Simulation summary

DFT (PBEsol) run on cubic (B1) AlN with 2.08% cation-site Mg and 2.08% anion-site O substitution, fully relaxed Al47MgN47O supercell, one special quasi-random structure (remark: the same calculation in r2SCAN+rVV10 missed its lab check) finished: energy relative to the wurtzite phase = 199.3 meV per formula unit